Computed values

- an extra Cu atom in hydrogenated amorphous silicon carbonitride (SiCN:H) with 39% H, charge -1, Fermi level at mid-gap, mean over cells' lowest sites: PBEsol on r2SCAN geometries (remark: not checked against measurements; the glass is a bond-switching model) solution energy with bulk copper as the reference state 1.88 eV, solution energy relative to a free Cu atom -2.19 eV
- hydrogenated amorphous silicon nitride (a-SiN:H, 20 at.% H, Si₄₄N₆₂H₂₆ supercell), one Kr atom, at one cell's lowest site, centred 2.19 Å from the nearest atom of the undisturbed glass, closest contact Kr to H 2.49 Å: r2SCAN on r2SCAN+rVV10 geometries (remark: not checked against measurements; the glass is a bond-switching model) ΔE_sol (free gas → dissolved state, negative if exothermic) 0.79 eV